Simulation summary

r2SCAN gives Bi₂LaLi₃ (P3̄m1, trigonal) an effective LO phonon energy ħω_LO of 21 meV.